First-principles data

We ran MACE-MPA-0 (machine-learned potential) on a neutral vacant Al site in cubic TiFe$_{2}$Al (Fm$\bar{3}$m, cubic) (32-atom cell, from the pure elements) and found that its energy of formation is 4.29 eV.
We ran PBEsol+DMFT on trigonal BaMoWO$_{6}$ (P312, trigonal) and found that its largest long-lived d-shell local moment in the paramagnetic state is 1.706 μB and its maximum instantaneous local moment of a d shell is 2.108 μB.